Computed values

With r²SCAN+rVV10, we obtain for a 3-layer stack of α-In2Se3-type In2S3 (fourfold side down) in AbBcA BcCaB CaAbC stacking (site letters run upward through the stack, cations lowercase and anions uppercase) (remark: not checked against measurements; rough, as the gap is nearly or fully closed) a valence-band maximum (VBM) aligned to the vacuum above the slab (at a fraction 0.29 of the Γ→M line) of -7.412 eV, a projected weight of the highest-energy valence band state on layer 1 from the bottom of 0.00 %, a projected weight of the highest-energy valence band state on layer 2 from the bottom of 0.00 %, a projected weight of the highest-energy valence band state on layer 3 from the bottom of 100 %, a conduction band minimum at Γ relative to the top vacuum level of -7.450 eV and a layer 1 contribution to the CBM (layers counted from the bottom) of 0.00 %.